Calculated properties

Q: What does DFT-r2SCAN give for ordered Ge0.75Si0.25 (I-42d, no. 122)?
A: The volume is 22.1 Å3/atom.

Q: What does DFT-r2SCAN give for Li3TiSbO6 (C2, no. 5)?
A: The electronic dielectric constant is 3.80, the wavenumber of the lowest optical phonon at the Γ point is 79 cm⁻¹, the highest optical phonon frequency for q → 0 including the nonanalytic term is 752 cm⁻¹, the wavenumber of the lowest infrared-active vibration is 79 cm⁻¹ and the zero-frequency birefringence is 1.67.

Q: What does DFT-PBEsol give for Ca2TlGa (Fm-3m, no. 225)?
A: The logarithmically averaged phonon energy ħω_log is 7.4 meV, the London penetration depth λ_L in the clean limit is 38 nm, the intrinsic coherence length ξ_0 is 1276 nm and the electron–phonon coupling constant times mean square phonon energy is 63 meV².

Task: estimate the r2SCAN+rVV10 result for ZrGeTe3Se (P21/m).
Answer: formation energy from the elements -0.67 eV/atom